Simulation summary

- Ti5NbN6 (P-3m1): DFT (r2SCAN) mean atomic volume 9.7 Å³ per atom
- Au2Sc (I4/mmm): DFT (PBE) ρλ perpendicular to the c-axis 16.17 10⁻¹⁶ Ω m², ρλ along the c-axis 16.33 10⁻¹⁶ Ω m²
- MgNi3O4 (R-3m), external pressure of 6 GPa: DFT (PBE) theoretical bandgap 1.22 eV
- AlInO3 (R-3): DFT (PBEsol) bulk modulus 199 GPa
- N2VZr (P-3m1), biaxially strained by -3% in the (0001) plane: DFT (PBEsol) density of states within about 0.2 eV of the Fermi energy 0.599 states/eV per atom, average v_F 3.597 10⁵ m/s, elastic strain energy 25.85 meV atom⁻¹, average in-plane stress (σ_xx + σ_yy)/2 (tensile > 0) -14.53 GPa
- Be2S3SeZn2 (P3m1): DFT (PBE) volumetric mass density 3.715 g/cc, mean distance to the closest neighbouring atom 2.208 Å, unit-cell edge length a 3.698 Å, unit-cell parameter c 12.23 Å, average Be-site bond length (4 nearest neighbors) 2.198 Å
- FeCoNi2 (Pmm2), +0.5% uniaxial strain along [001]: DFT (PBE) mean atomic volume 11.2 Å³ per atom
- Sb2Mn2O7 (Fd-3m): DFT (PBEsol) (remark: not the ground state) net magnetic moment μ 0.55 μ_B/atom